DFT results

Formula, Space group, System, Functional, Result
Zr4ZnO2, Cmcm, (130) surface, r2SCAN, work function 3.51 eV
Cd4BeTe5, I-4, "light: 638, lifetime: 1, gap: G0W0, bands: semilocal", AMSET (on r2SCAN's bands), mobility of electrons in the cell 452.3 cm²/(V s); mobility of holes in the cell 54.4 cm²/(V s)